First-principles data

Sc5N4 [No. 166] by DFT-r2SCAN → V/N 13 A^3/atom
Bi3Gd2Ca3 [No. 193] by DFT-r2SCAN → V/N 32 A^3/atom